With DFT-PBE, we obtain for the Ga4AlAs5 (100) surface in #82 (9.1 Å film) an ionization energy of 4.51 eV. Calculations on AlAsN2O in #9 with HSE06@PBE yield a calculated smallest direct gap of 4.813 eV.